Relaxed structures from a DFT study of CHCCCHCHO adsorbed on Rh(100)

They can include metastable forms and reference structures, such as a clean host or a free molecule. Learned potentials proposed many of the starting structures, and made any amorphous part.

A slab (C5H3ORh80), relaxed in rev-vdW-DF2 with the first 48 atoms held:
89
Lattice="10.7803 0 0 0 10.7803 0 0 0 25" pbc="T T F"
Rh 0 0 6
Rh 2.695 0 6
Rh 5.39 0 6
Rh 8.085 0 6
Rh 0 2.695 6
Rh 2.695 2.695 6
Rh 5.39 2.695 6
Rh 8.085 2.695 6
Rh 0 5.39 6
Rh 2.695 5.39 6
Rh 5.39 5.39 6
Rh 8.085 5.39 6
Rh 0 8.085 6
Rh 2.695 8.085 6
Rh 5.39 8.085 6
Rh 8.085 8.085 6
Rh 1.347 1.347 7.906
Rh 4.043 1.347 7.906
Rh 6.738 1.347 7.906
Rh 9.433 1.347 7.906
Rh 1.347 4.043 7.906
Rh 4.043 4.043 7.906
Rh 6.738 4.043 7.906
Rh 9.433 4.043 7.906
Rh 1.347 6.738 7.906
Rh 4.043 6.738 7.906
Rh 6.738 6.738 7.906
Rh 9.433 6.738 7.906
Rh 1.347 9.433 7.906
Rh 4.043 9.433 7.906
Rh 6.738 9.433 7.906
Rh 9.433 9.433 7.906
Rh 0 0 9.811
Rh 2.695 0 9.811
Rh 5.39 0 9.811
Rh 8.085 0 9.811
Rh 0 2.695 9.811
Rh 2.695 2.695 9.811
Rh 5.39 2.695 9.811
Rh 8.085 2.695 9.811
Rh 0 5.39 9.811
Rh 2.695 5.39 9.811
Rh 5.39 5.39 9.811
Rh 8.085 5.39 9.811
Rh 0 8.085 9.811
Rh 2.695 8.085 9.811
Rh 5.39 8.085 9.811
Rh 8.085 8.085 9.811
Rh 4.02 1.343 11.739
Rh 6.728 1.347 11.728
Rh 1.339 1.351 11.738
Rh 9.431 1.35 11.73
Rh 1.349 4.046 11.723
Rh 4.033 4.021 11.746
Rh 6.724 4.034 11.742
Rh 9.429 4.045 11.723
Rh 4.046 6.731 11.726
Rh 6.739 6.728 11.736
Rh 9.424 6.74 11.727
Rh 1.348 6.752 11.72
Rh 4.051 9.431 11.725
Rh 6.742 9.425 11.723
Rh 9.439 9.429 11.719
Rh 1.375 9.453 11.749
Rh 2.687 5.425 13.545
Rh 10.775 5.405 13.544
Rh 0.002 8.091 13.549
Rh 5.393 8.061 13.544
Rh 10.77 10.77 13.541
Rh 8.086 2.694 13.634
Rh 10.755 2.717 13.55
Rh 2.638 2.775 13.601
Rh 5.384 5.378 13.555
Rh 8.09 5.379 13.553
Rh 2.7 8.085 13.556
Rh 8.094 8.091 13.551
Rh 5.398 10.706 13.618
Rh 8.118 10.774 13.625
Rh 5.314 2.707 13.723
Rh 2.646 10.763 13.713
C 6.248 1.29 15.043
C 7.635 1.339 15.121
C 4.898 1.311 15.173
O 2.106 2.269 15.482
C 3.794 0.534 15.651
C 2.43 0.996 15.667
H 8.187 1.361 16.069
H 1.704 0.398 16.241
H 4.027 10.436 16.261

A slab (C5H3ORh80), relaxed in rev-vdW-DF2 with the first 48 atoms held:
89
Lattice="10.7803 0 0 0 10.7803 0 0 0 25" pbc="T T F"
Rh 0 0 6
Rh 2.695 0 6
Rh 5.39 0 6
Rh 8.085 0 6
Rh 0 2.695 6
Rh 2.695 2.695 6
Rh 5.39 2.695 6
Rh 8.085 2.695 6
Rh 0 5.39 6
Rh 2.695 5.39 6
Rh 5.39 5.39 6
Rh 8.085 5.39 6
Rh 0 8.085 6
Rh 2.695 8.085 6
Rh 5.39 8.085 6
Rh 8.085 8.085 6
Rh 1.347 1.347 7.906
Rh 4.043 1.347 7.906
Rh 6.738 1.347 7.906
Rh 9.433 1.347 7.906
Rh 1.347 4.043 7.906
Rh 4.043 4.043 7.906
Rh 6.738 4.043 7.906
Rh 9.433 4.043 7.906
Rh 1.347 6.738 7.906
Rh 4.043 6.738 7.906
Rh 6.738 6.738 7.906
Rh 9.433 6.738 7.906
Rh 1.347 9.433 7.906
Rh 4.043 9.433 7.906
Rh 6.738 9.433 7.906
Rh 9.433 9.433 7.906
Rh 0 0 9.811
Rh 2.695 0 9.811
Rh 5.39 0 9.811
Rh 8.085 0 9.811
Rh 0 2.695 9.811
Rh 2.695 2.695 9.811
Rh 5.39 2.695 9.811
Rh 8.085 2.695 9.811
Rh 0 5.39 9.811
Rh 2.695 5.39 9.811
Rh 5.39 5.39 9.811
Rh 8.085 5.39 9.811
Rh 0 8.085 9.811
Rh 2.695 8.085 9.811
Rh 5.39 8.085 9.811
Rh 8.085 8.085 9.811
Rh 6.729 1.349 11.725
Rh 9.406 1.327 11.748
Rh 1.341 1.351 11.718
Rh 4.038 1.355 11.723
Rh 1.356 4.04 11.727
Rh 6.734 4.049 11.726
Rh 9.433 4.028 11.72
Rh 4.041 4.052 11.736
Rh 1.352 6.735 11.724
Rh 4.056 6.746 11.742
Rh 9.431 6.734 11.723
Rh 6.747 6.759 11.747
Rh 1.35 9.43 11.73
Rh 4.052 9.434 11.728
Rh 6.76 9.437 11.739
Rh 9.441 9.43 11.737
Rh 0.01 0.011 13.542
Rh 5.388 2.719 13.544
Rh 10.778 2.689 13.549
Rh 0.005 5.376 13.545
Rh 8.093 5.355 13.545
Rh 0.025 8.063 13.55
Rh 2.662 0.006 13.625
Rh 5.382 0.074 13.619
Rh 2.687 2.689 13.551
Rh 8.08 2.694 13.556
Rh 2.69 5.401 13.553
Rh 5.396 5.402 13.555
Rh 8.142 8.005 13.601
Rh 2.695 8.087 13.634
Rh 8.135 0.018 13.711
Rh 5.467 8.073 13.723
C 4.535 9.488 15.043
C 3.149 9.442 15.121
C 5.886 9.468 15.172
O 8.681 8.513 15.479
C 6.99 10.245 15.65
C 8.355 9.785 15.667
H 2.598 9.42 16.069
H 9.079 10.383 16.244
H 6.756 0.342 16.261

A slab (C5H3ORh80), relaxed in rev-vdW-DF2 with the first 48 atoms held:
89
Lattice="10.7803 0 0 0 10.7803 0 0 0 25" pbc="T T F"
Rh 0 0 6
Rh 2.695 0 6
Rh 5.39 0 6
Rh 8.085 0 6
Rh 0 2.695 6
Rh 2.695 2.695 6
Rh 5.39 2.695 6
Rh 8.085 2.695 6
Rh 0 5.39 6
Rh 2.695 5.39 6
Rh 5.39 5.39 6
Rh 8.085 5.39 6
Rh 0 8.085 6
Rh 2.695 8.085 6
Rh 5.39 8.085 6
Rh 8.085 8.085 6
Rh 1.347 1.347 7.906
Rh 4.043 1.347 7.906
Rh 6.738 1.347 7.906
Rh 9.433 1.347 7.906
Rh 1.347 4.043 7.906
Rh 4.043 4.043 7.906
Rh 6.738 4.043 7.906
Rh 9.433 4.043 7.906
Rh 1.347 6.738 7.906
Rh 4.043 6.738 7.906
Rh 6.738 6.738 7.906
Rh 9.433 6.738 7.906
Rh 1.347 9.433 7.906
Rh 4.043 9.433 7.906
Rh 6.738 9.433 7.906
Rh 9.433 9.433 7.906
Rh 0 0 9.811
Rh 2.695 0 9.811
Rh 5.39 0 9.811
Rh 8.085 0 9.811
Rh 0 2.695 9.811
Rh 2.695 2.695 9.811
Rh 5.39 2.695 9.811
Rh 8.085 2.695 9.811
Rh 0 5.39 9.811
Rh 2.695 5.39 9.811
Rh 5.39 5.39 9.811
Rh 8.085 5.39 9.811
Rh 0 8.085 9.811
Rh 2.695 8.085 9.811
Rh 5.39 8.085 9.811
Rh 8.085 8.085 9.811
Rh 1.346 1.346 11.725
Rh 4.043 1.34 11.727
Rh 6.722 1.329 11.738
Rh 9.439 1.345 11.722
Rh 1.339 4.04 11.73
Rh 4.04 4.038 11.715
Rh 6.743 4.038 11.717
Rh 9.438 4.042 11.731
Rh 1.354 6.737 11.737
Rh 4.051 6.745 11.737
Rh 6.732 6.74 11.732
Rh 9.448 6.743 11.73
Rh 1.345 9.431 11.739
Rh 4.049 9.437 11.742
Rh 6.728 9.431 11.742
Rh 9.42 9.434 11.73
Rh 8.068 0.017 13.534
Rh 2.694 2.701 13.547
Rh 5.392 2.711 13.546
Rh 8.085 2.699 13.548
Rh 2.697 5.344 13.544
Rh 5.395 5.351 13.547
Rh 8.085 5.384 13.55
Rh 8.08 8.068 13.532
Rh 2.705 0.081 13.617
Rh 5.371 0.097 13.622
Rh 10.776 2.688 13.551
Rh 10.778 5.397 13.556
Rh 2.715 7.959 13.631
Rh 10.72 0.029 13.699
Rh 5.415 7.991 13.664
Rh 10.721 8.077 13.707
C 0.939 9.483 15.012
C 2.34 9.499 15.04
C 10.39 9.443 15.25
O 5.431 9.5 15.242
C 3.186 8.542 15.685
C 4.631 8.538 15.68
H 9.722 9.458 16.109
H 2.736 7.822 16.379
H 5.114 7.833 16.374

A slab (C5H3ORh80), relaxed in rev-vdW-DF2 with the first 48 atoms held:
89
Lattice="10.7803 0 0 0 10.7803 0 0 0 25" pbc="T T F"
Rh 0 0 6
Rh 2.695 0 6
Rh 5.39 0 6
Rh 8.085 0 6
Rh 0 2.695 6
Rh 2.695 2.695 6
Rh 5.39 2.695 6
Rh 8.085 2.695 6
Rh 0 5.39 6
Rh 2.695 5.39 6
Rh 5.39 5.39 6
Rh 8.085 5.39 6
Rh 0 8.085 6
Rh 2.695 8.085 6
Rh 5.39 8.085 6
Rh 8.085 8.085 6
Rh 1.347 1.347 7.906
Rh 4.043 1.347 7.906
Rh 6.738 1.347 7.906
Rh 9.433 1.347 7.906
Rh 1.347 4.043 7.906
Rh 4.043 4.043 7.906
Rh 6.738 4.043 7.906
Rh 9.433 4.043 7.906
Rh 1.347 6.738 7.906
Rh 4.043 6.738 7.906
Rh 6.738 6.738 7.906
Rh 9.433 6.738 7.906
Rh 1.347 9.433 7.906
Rh 4.043 9.433 7.906
Rh 6.738 9.433 7.906
Rh 9.433 9.433 7.906
Rh 0 0 9.811
Rh 2.695 0 9.811
Rh 5.39 0 9.811
Rh 8.085 0 9.811
Rh 0 2.695 9.811
Rh 2.695 2.695 9.811
Rh 5.39 2.695 9.811
Rh 8.085 2.695 9.811
Rh 0 5.39 9.811
Rh 2.695 5.39 9.811
Rh 5.39 5.39 9.811
Rh 8.085 5.39 9.811
Rh 0 8.085 9.811
Rh 2.695 8.085 9.811
Rh 5.39 8.085 9.811
Rh 8.085 8.085 9.811
Rh 1.359 1.346 11.737
Rh 4.04 1.349 11.729
Rh 6.747 1.348 11.733
Rh 9.448 1.346 11.734
Rh 1.356 4.032 11.744
Rh 4.03 4.035 11.739
Rh 6.739 4.044 11.725
Rh 9.423 4.035 11.733
Rh 1.343 6.738 11.721
Rh 4.042 6.733 11.719
Rh 6.747 6.74 11.731
Rh 9.425 6.738 11.733
Rh 1.349 9.431 11.728
Rh 4.045 9.427 11.722
Rh 6.737 9.434 11.738
Rh 9.42 9.441 11.736
Rh 0.01 2.709 13.543
Rh 5.386 5.399 13.546
Rh 10.777 5.397 13.549
Rh 5.385 8.049 13.544
Rh 0.029 10.77 13.544
Rh 2.719 0.006 13.625
Rh 2.694 2.727 13.632
Rh 5.387 2.779 13.61
Rh 2.688 5.417 13.552
Rh 8.084 5.38 13.555
Rh 0.004 8.088 13.55
Rh 2.689 8.08 13.55
Rh 8.088 8.092 13.559
Rh 5.371 10.673 13.606
Rh 8.13 2.708 13.704
Rh 8.152 10.765 13.708
C 7.076 1.347 15.027
C 5.683 1.399 15.047
C 8.405 1.35 15.264
O 2.854 2.108 15.527
C 4.698 0.524 15.607
C 3.263 0.841 15.591
H 9.065 1.373 16.129
H 2.629 0.182 16.215
H 5.006 10.504 16.289

A slab (C5H3ORh80), relaxed in rev-vdW-DF2 with the first 48 atoms held:
89
Lattice="10.7803 0 0 0 10.7803 0 0 0 25" pbc="T T F"
Rh 0 0 6
Rh 2.695 0 6
Rh 5.39 0 6
Rh 8.085 0 6
Rh 0 2.695 6
Rh 2.695 2.695 6
Rh 5.39 2.695 6
Rh 8.085 2.695 6
Rh 0 5.39 6
Rh 2.695 5.39 6
Rh 5.39 5.39 6
Rh 8.085 5.39 6
Rh 0 8.085 6
Rh 2.695 8.085 6
Rh 5.39 8.085 6
Rh 8.085 8.085 6
Rh 1.347 1.347 7.906
Rh 4.043 1.347 7.906
Rh 6.738 1.347 7.906
Rh 9.433 1.347 7.906
Rh 1.347 4.043 7.906
Rh 4.043 4.043 7.906
Rh 6.738 4.043 7.906
Rh 9.433 4.043 7.906
Rh 1.347 6.738 7.906
Rh 4.043 6.738 7.906
Rh 6.738 6.738 7.906
Rh 9.433 6.738 7.906
Rh 1.347 9.433 7.906
Rh 4.043 9.433 7.906
Rh 6.738 9.433 7.906
Rh 9.433 9.433 7.906
Rh 0 0 9.811
Rh 2.695 0 9.811
Rh 5.39 0 9.811
Rh 8.085 0 9.811
Rh 0 2.695 9.811
Rh 2.695 2.695 9.811
Rh 5.39 2.695 9.811
Rh 8.085 2.695 9.811
Rh 0 5.39 9.811
Rh 2.695 5.39 9.811
Rh 5.39 5.39 9.811
Rh 8.085 5.39 9.811
Rh 0 8.085 9.811
Rh 2.695 8.085 9.811
Rh 5.39 8.085 9.811
Rh 8.085 8.085 9.811
Rh 1.362 1.348 11.732
Rh 4.045 1.348 11.736
Rh 6.734 1.348 11.723
Rh 9.449 1.347 11.725
Rh 1.337 4.038 11.731
Rh 4.05 4.033 11.739
Rh 6.729 4.036 11.736
Rh 9.434 4.048 11.729
Rh 1.342 6.738 11.735
Rh 4.039 6.738 11.72
Rh 6.743 6.738 11.728
Rh 9.44 6.738 11.737
Rh 1.337 9.438 11.731
Rh 4.05 9.443 11.739
Rh 6.729 9.439 11.735
Rh 9.434 9.428 11.729
Rh 2.714 2.712 13.536
Rh 2.714 10.764 13.537
Rh 8.08 2.721 13.586
Rh 5.39 2.755 13.616
Rh 0.002 5.383 13.556
Rh 2.696 5.395 13.552
Rh 5.388 5.409 13.552
Rh 8.083 5.396 13.551
Rh 0.002 8.093 13.556
Rh 2.696 8.081 13.552
Rh 5.388 8.067 13.552
Rh 8.083 8.079 13.551
Rh 5.391 10.723 13.617
Rh 8.081 10.753 13.585
Rh 0.05 2.711 13.698
Rh 0.051 10.766 13.699
C 9.789 1.349 15.015
C 8.393 1.347 15.109
C 0.342 1.35 15.245
O 5.397 1.351 15.24
H 1.017 1.353 16.099
C 6.207 1.354 16.291
C 7.578 1.353 16.288
H 5.675 1.358 17.253
H 8.072 1.358 17.265
